First-principles data

1. Zr3CuAl3Si2 (space group P-62m): HSE06 hybrid DFT (remark: doubtful: the average over energy may be far from the value at the Fermi level itself, and can even change the other way) DOS within ~0.2 eV of E_F 0.240 states/eV per atom
2. TiTa2C3 (space group Immm, #71): HSE06 hybrid DFT (remark: without LO-TO splitting) highest Γ-point phonon frequency 694 1/cm
3. 1T-platinum(IV) sulfide: rVV10 ω_max(Γ) of the simulation cell 328.0 1/cm
4. TiPdGe (space group F-43m, #216): DFT (PBEsol) calculated minimum direct band gap 1.528 eV
5. K3Ta2SbO9 (space group P-3m1, #164): r2SCAN meta-GGA D_calc 6.545 g/cm3, mean NN distance 2.153 Å, lattice parameter a 5.628 Å, c 6.891 Å, ⟨d⟩ from the Sb site to its 6 NNs 1.987 Å
6. ordered Ga0.25Al0.75N (space group R-3m, #166): PET-OMat-S (machine-learned potential) mean κ_lat (T = 300 K) 15.29 W m⁻¹ K⁻¹, κ_L perpendicular to c at room temperature 18.51 W m⁻¹ K⁻¹, κ_ph ∥ c at room temperature 8.851 W m⁻¹ K⁻¹, average κ_L at room temperature (isotopically pure) 15.36 W m⁻¹ K⁻¹
7. KBaTa2O6 (space group Fm-3m, #225): r2SCAN meta-GGA DOS within ~0.2 eV of E_F 0.168 states/eV per atom
8. BaAg2S2 (space group P-3m1, #164): PET-OMAD-S (machine-learned potential) compression modulus 59 GPa